Simulation summary

At the PBEsol+SOC level, GdAgOSe (P4/nmm) (+4.5% biaxial strain in the (001) plane) shows a net magnetization of 1.74 μB/atom.

According to LDA, rhombohedral S (R$\bar{3}$) (+2.25% biaxial strain in the (0001) plane) has a harmonic average of the effective mass of holes over crystal directions of 1.932 m₀, an E$_{strained}$ − E$_{unstrained}$ of 3.088 meV atom⁻¹ and a ⟨σ$_∥$⟩ (tension positive) of 1.095 GPa.

At the MACE-MPA-0 (machine-learned potential) level, FeW$_4$ (I4/m) shows a V/N of 15.2 A^3/atom.

According to r²SCAN, In$_5$CdLa (P4/mmm) has a bulk elastic modulus of 49 GPa.

At the MACE-MPA-0 (machine-learned potential) level, AgNa$_2$RbO$_2$ (I4/mmm) shows a G$_{Hill}$ of 8.95 GPa, a Hill-averaged Young's modulus of 24.62 GPa, a single-crystal elastic constant C11 of 50.60 GPa, a single-crystal elastic constant C12 of 19.72 GPa, a single-crystal elastic constant C13 of 24.13 GPa and a single-crystal elastic constant C33 of 63.65 GPa.

According to mBEEF, CuCoTi (P4/nmm) (remark: doubtful: it includes the strain energy of another functional's geometry) has an energy relative to the Cmcm phase of 1.87 meV atom⁻¹.

According to rVV10, C$_2$H$_4$As$_4$ (Cc) (remark: doubtful) has a harmonic average of the effective mass of holes over crystal directions of 1.331 m₀.

According to HSE06+D3(BJ), CS2 (Cmce) (at 3 GPa) has a calculated bandgap of 3.13 eV.